[r2SCAN] hexagonal ScGa2 in P6/mmm, hexagonal: net magnetization = 0.00 μB per atom
[r2SCAN] monoclinic La2Cd9Bi8 in Pm, monoclinic: net magnetization = 0.00 μB per atom